DFT results

Q: What does HSE06//r2SCAN+rVV10 give for the initially clean α-Al2O3(1-102) surface after adsorption of 1.6 HF molecules per nm² (1.22 nm² cell)?
A: The vacuum level offset between the modified and unmodified surfaces (modified minus unmodified), referenced to the bulk-like region of the slab is 0.61 eV.

Q: What does r2SCAN+rVV10 give for hydroxylated rutile-phase SnO2(110) with 4.7 and 4.7 nm⁻² of terminal and bridging OH respectively, after substituting Br for 4.7 nm⁻² of OH (1.29 nm² cell) (remark: sensitive to the slab's thickness)?
A: The vacuum level offset between the modified and unmodified surfaces (modified minus unmodified), referenced to the bulk-like region of the slab is 0.64 eV.

Q: What does r2SCAN+rVV10 give for initially bare diamond(100), with symmetric dimers (2×1), after adsorbing 4.0 HCl per nm² (1.01 nm² cell) (remark: r2SCAN+rVV10's magnetism here may be an artefact; this method missed its lab check on level shifts)?
A: The vacuum level offset between the modified and unmodified surfaces (modified minus unmodified), referenced to the bulk-like region of the slab is -0.27 eV.

Task: estimate the RPBE//r2SCAN+rVV10 result for Ge(100)-(2×1) with one OH and one H on each dimer, all OH on the same side of the dimer row, after replacing 3.1 OH per nm² by F (1.28 nm² cell) (remark: r2SCAN+rVV10 missed its lab check on level shifts).
Answer: vacuum level offset between the modified and unmodified surfaces (modified minus unmodified), referenced to the bulk-like region of the slab 0.98 eV

Q: What does r2SCAN+rVV10 give for a restructured form of adsorbate-free β-Si3N4(0001) with 4.0 nm⁻² substitution sites, each 2 N → 3 O (1.50 nm² cell) (remark: a rebuilt layer, which a real surface needn't reach)?
A: The vacuum level offset between the modified and unmodified surfaces (modified minus unmodified), referenced to the bulk-like region of the slab is 0.53 eV.

Q: What does r2SCAN+rVV10 give for initially bare Si(111), with adatoms and rest atoms (2×2), after adsorbing 5.9 HBr per nm² (1.53 nm² cell) (remark: a rebuilt layer, which a real surface needn't reach; this method missed its lab check on level shifts)?
A: The vacuum level offset between the modified and unmodified surfaces (modified minus unmodified), referenced to the bulk-like region of the slab is 0.43 eV.

Task: estimate the HSE06//r2SCAN+rVV10 result for initially bare GaN(10-10), after replacing 2.0 N per nm² by 3 Br each (0.99 nm² cell).
Answer: vacuum level offset between the modified and unmodified surfaces (modified minus unmodified), referenced to the bulk-like region of the slab 1.37 eV

Task: estimate the r2SCAN+rVV10 result for reconstructed hydroxylated tetragonal SrTiO3(001) with SrO termination, μ2-OH bridging two Sr plus lattice OH, after adsorption of 6.6 HF/nm² (1.21 nm² cell) (remark: a rebuilt layer, which a real surface needn't reach).
Answer: vacuum level offset between the modified and unmodified surfaces (modified minus unmodified), referenced to the bulk-like region of the slab 1.37 eV

Task: estimate the rev-vdW-DF2//r2SCAN+rVV10 result for hexagonal La2O3(0001) dosed from the pristine state to 3.3 adsorbed HF per nm² (1.20 nm² cell) (remark: a rebuilt layer, which a real surface needn't reach).
Answer: vacuum level offset between the modified and unmodified surfaces (modified minus unmodified), referenced to the bulk-like region of the slab -1.24 eV

Q: What does r2SCAN+rVV10 give for initially bare 4H-SiC(11-20), after adsorbing 22.4 H per nm² (1.07 nm² cell) (remark: a rebuilt layer, which a real surface needn't reach; this method missed its lab check on level shifts)?
A: The vacuum level offset between the modified and unmodified surfaces (modified minus unmodified), referenced to the bulk-like region of the slab is -0.78 eV.

Task: estimate the RPBE//r2SCAN+rVV10 result for the (0001) surface of α-quartz SiO2 at 9.7 F nm⁻², after substitution of 2.1 O nm⁻² by 2 F apiece (1.44 nm² cell).
Answer: vacuum level offset between the modified and unmodified surfaces (modified minus unmodified), referenced to the bulk-like region of the slab 0.02 eV

Q: What does rev-vdW-DF2//r2SCAN+rVV10 give for fluorinated anatase TiO2(101), with 5.2 terminal F and 5.2 bridging F per nm², after adsorbing 6.9 HF per nm² (1.16 nm² cell) (remark: a rebuilt layer, which a real surface needn't reach)?
A: The vacuum level offset between the modified and unmodified surfaces (modified minus unmodified), referenced to the bulk-like region of the slab is -0.30 eV.

Task: estimate the rev-vdW-DF2//r2SCAN+rVV10 result for initially bare C-type (bixbyite) Y2O3(111) after 2-for-1 substitution of Br for O at 0.5 O sites per square nanometer (1.94 nm² cell).
Answer: vacuum level offset between the modified and unmodified surfaces (modified minus unmodified), referenced to the bulk-like region of the slab 0.35 eV

Q: What does rev-vdW-DF2//r2SCAN+rVV10 give for GeO2(110) (rutile, initially clean) + 2.8 HF(ads) per nm² (1.07 nm² cell) (remark: sensitive to the slab's thickness)?
A: The vacuum level offset between the modified and unmodified surfaces (modified minus unmodified), referenced to the bulk-like region of the slab is -0.20 eV.

Task: estimate the RPBE//r2SCAN+rVV10 result for Si0.5Ge0.5(100)-(2×1), with one H on each dimer atom, after adsorbing 3.3 HF per nm² (1.23 nm² cell) (remark: a rebuilt layer, which a real surface needn't reach; one random arrangement of the alloy; r2SCAN+rVV10 missed its lab check on level shifts).
Answer: vacuum level offset between the modified and unmodified surfaces (modified minus unmodified), referenced to the bulk-like region of the slab 0.47 eV

Q: What does rev-vdW-DF2//r2SCAN+rVV10 give for β-Ga2O3(010), fluorinated and reconstructed, carrying terminal plus bridging F after substitution of 0.7 O per nm² by 2 F apiece (1.37 nm² cell) (remark: a rebuilt layer, which a real surface needn't reach)?
A: The vacuum level offset between the modified and unmodified surfaces (modified minus unmodified), referenced to the bulk-like region of the slab is 0.09 eV.

Q: What does RPBE//r2SCAN+rVV10 give for hydroxylated monoclinic ZrO2(001), with 7.5 bridging OH per nm², after replacing 1.9 OH per nm² by Cl (1.07 nm² cell)?
A: The vacuum level offset between the modified and unmodified surfaces (modified minus unmodified), referenced to the bulk-like region of the slab is 0.64 eV.